Calculated properties

Calculations on KCuIrBr$_6$ (C2, #5) with r2SCAN+rVV10 yield a ΔH$_f$ of -0.70 eV atom⁻¹.
With DFT (r2SCAN), we obtain for CaNi$_4$In (F$\bar{4}$3m, #216) a cell volume per atom of 14.2 A^3/atom.
With r2SCAN+rVV10, we obtain for K$_3$UV$_2$Se$_6$ (C2/m, #12) a hole mass 8° off the bc-plane normal of 3.5 m₀, a m*$_h$,b of 3.5 m₀ and a hole effective mass at 8° from the c axis of 9.9 m₀.
Calculations on La$_2$Pd$_2$SbAs (P$\bar{6}$m2, #187) with DFT (r2SCAN) yield a real part of the dielectric function at 633 nm of 4.7 and an imaginary part of the dielectric function at 633 nm of 19.
Calculations on C$_{28}$H$_{30}$MnN$_6$O$_8$S$_2$ (P$\bar{1}$, #2) with r2SCAN+rVV10 yield an effective electron mass in the a direction of 2.3 m₀.
With DFT (r2SCAN), we obtain for Ca$_3$LaMg$_4$ (P4/mmm, #123) a mean Bader effective charge Q$_B$ of Ca of 1.20 e, a mean Bader effective charge Q$_B$ of La of 0.67 e and a mean Bader effective charge Q$_B$ of Mg of -1.07 e.
With DFT (r2SCAN), we obtain for Sc5Mg2Rh2Ag (P4/mbm) a mean Bader effective charge Q$_B$ of Sc of 1.36 e, a mean Bader effective charge Q$_B$ of Mg of 0.62 e, a mean Bader effective charge Q$_B$ of Rh of -3.04 e and a mean Bader effective charge Q$_B$ of Ag of -1.95 e.
Calculations on K$_2$Co(CO$_3$)$_2$·4H$_2$O (P2$_1$/c, #14) with r2SCAN+U+rVV10 yield an energy above hull (E$_{hull}$) of 0.0 meV atom⁻¹ and a ρ of 2.39 g/cm^3.
With r2SCAN+U, we obtain for KIn$_2$WF$_8$ (C2/m, #12) a nearest-neighbour W–F distance of 1.95 Å, a nearest-neighbour In–F distance of 2.21 Å and a nearest-neighbour K–F distance of 2.64 Å.
With DFT (r2SCAN), we obtain for AgAu$_{15}$In$_4$ (P4/mmm, #123) a real part of the dielectric function at 633 nm of -15 and an imaginary part of the dielectric function at 633 nm of 8.7.
With hybrid DFT (HSE06), we obtain for K$_3$(HF)$_2$(HSO$_4$)(SO$_4$) (C2, #5) a calculated min. direct gap of 7.56 eV and a calculated band gap in the presence of spin-orbit coupling of 7.55 eV.
With DFT (r2SCAN), we obtain for BaScZn$_4$ (P6/mmm, #191) a shortest Zn–Zn distance of 2.56 Å, a nearest-neighbour Sc–Zn distance of 2.90 Å and a nearest-neighbour Ba–Zn distance of 3.62 Å.
With DFT (r2SCAN), we obtain for Sc$_4$Ni$_3$Cu$_2$ (C2/m, #12) a bare Drude plasma energy of 3.78 eV, an unscreened plasma energy (minimum over polarisation directions) of 3.23 eV, a lowest volume plasmon energy E$_p$ of 12.83 eV, a Q$_{LSP}$ (−ε′/ε″) at 633 nm of 0.07, a fraction of incident sunlight absorbed by an opaque specimen of 42 % and a fraction of daylight transmitted by a 10-nm-thick film of 30 %.
With r2SCAN+U, we obtain for YNiO3 (P63cm) a nearest-neighbour Ni–O distance of 1.84 Å and a nearest-neighbour Y–O distance of 2.26 Å.
With DFT (r2SCAN), we obtain for La$_2$RhSn$_8$ (P4/mmm, #123) a nearest-neighbour Rh–Sn distance of 2.81 Å, a shortest Sn–Sn distance of 2.97 Å and a nearest-neighbour La–Sn distance of 3.35 Å.
Calculations on PdCu$_5$Au$_6$ (Immm, #71) with DFT (r2SCAN) yield a cell volume per atom of 14.8 A^3/atom.
With DFT (r2SCAN), we obtain for La$_2$PN$_4$ (Pnma, #62) a La 5d partial density of states at the Fermi level per eV per La atom of 0.12, a La 4f partial density of states at the Fermi level per eV per La atom of 0.071, a P 3p partial density of states at the Fermi level per eV per P atom of 0.007 and a N 2p partial density of states at the Fermi level per eV per N atom of 0.62.
With DFT (r2SCAN), we obtain for Zr$_4$Sb$_2$AsP (P$\bar{3}$m1, #164) a size of the As NMR quadrupolar coupling C$_Q$ of 12.3 MHz, a frequency of the uppermost As NQR line of 6.16 MHz, a P-site V$_{zz}$ of 0.50 ×10²¹ V/m² and an asymmetry parameter of the electric field gradient at P of 0.00.
With DFT (r2SCAN), we obtain for LaNiSi (P-6m2) a reflectivity at 450 nm of 40 %, a reflectivity at 550 nm of 48 %, a reflectivity at 633 nm of 52 % and a reflectivity at 650 nm of 58 %.
With r2SCAN+rVV10, we obtain for SrGeF$_4$ (P4/nmm, #129) an energy above hull (E$_{hull}$) of 86 meV atom⁻¹, a cohesive energy per atom of 4.83 eV atom⁻¹ and a ρ of 4.65 g/cm^3.
Calculations on Sc4Ru7Ge6 (Im-3m) with DFT (r2SCAN) yield a bulk modulus K of 175 GPa.
With r2SCAN+U+rVV10, we obtain for NaTlFeBr$_5$ (C2/c, #15) an avg. Bader vol. (Na) of 9.7 Å³, an avg. Bader vol. (Tl) of 33.5 Å³, an avg. Bader vol. (Fe) of 12.6 Å³ and an avg. Bader vol. (Br) of 41.6 Å³.
Calculations on La2BiSb4 (P-4m2) with r2SCAN+rVV10 yield a mean Bader effective charge Q$_B$ of La of 1.48 e, a mean Bader effective charge Q$_B$ of Bi of 0.15 e and a mean Bader effective charge Q$_B$ of Sb of -0.78 e.
With DFT (r2SCAN), we obtain for Zr$_8$ZnSn$_2$ (C2/m, #12) a magnetization M of 0.08 μB/atom.
Calculations on Y$_3$Pt$_3$InSn$_2$ (Amm2, #38) with DFT (r2SCAN) yield a total DOS at the Fermi energy calculated with SOC of 0.35 per eV per atom.
Calculations on Ba$_2$CeNbO$_6$ (C2/m, #12) with r2SCAN+U shifted to the HSE06 gap yield a calculated energy difference ΔE (absorption onset minus band gap) of 2.38 eV, a direct optical absorption onset E$_{onset}$ at 10 μm⁻¹ of 5.86 eV, a direct absorption coefficient at 589 nm of 0.067 per μm and an ideal solar conversion efficiency of a 0.5 micron thick PV cell without phonon-assisted absorption of 4.9 %.
Calculations on Mo2TeS3 (P3m1) with r2SCAN+SOC yield a spin splitting ΔE$_{VB}$ of 0.00 meV, a valence-band spin-splitting strength α$_v$ of 0.06 eV Å and a conduction-band spin splitting of 3 meV.
Calculations on NaCd$_2$AlF$_8$ (Cmmm, #65) with DFT (r2SCAN) yield an energy above hull (E$_{hull}$) of 42 meV atom⁻¹, a cohesive energy per atom of 4.17 eV atom⁻¹ and a ρ of 4.42 g/cm^3.
With DFT (r2SCAN), we obtain for Ta2RhPt (I4/mmm) an interband part of Im ε(ω) at a photon energy of 0.5 eV of 21, an interband part of Im ε(ω) at a photon energy of 0.75 eV of 14, an interband part of Im ε(ω) at a photon energy of 1 eV of 19, an interband part of Im ε(ω) at a photon energy of 1.25 eV of 21, an interband part of Im ε(ω) at a photon energy of 1.5 eV of 22 and an interband part of Im ε(ω) at a photon energy of 2 eV of 31.
With DFT (r2SCAN), we obtain for BaAu$_2$Ga$_5$ (Immm, #71) an interband part of Im ε(ω) at a photon energy of 3 eV of 13 and an interband part of Im ε(ω) at a photon energy of 5 eV of 4.4.
Calculations on KBi2 (Fd-3m) with r2SCAN+rVV10 yield a bare Drude plasma energy of 6.66 eV, a lowest volume plasmon energy E$_p$ of 3.82 eV, a spectral width of the transmission window above the plasmon of 0.00 eV, a Q$_{LSP}$ (−ε′/ε″) at 633 nm of 5.2, a fraction of incident sunlight absorbed by an opaque specimen of 12 % and a fraction of daylight transmitted by a 10-nm-thick film of 56 %.
Calculations on C$_5$H$_{18}$B$_9$N (P$\bar{1}$, #2) with r2SCAN+rVV10 shifted to the HSE06 gap yield a real part of the refractive index at 589 nm with the electric field 47° off the a axis of 1.72, a refractive index at 589 nm at 32° to the c axis of 1.88 and a n(589 nm) at 28° from the b axis of 1.99.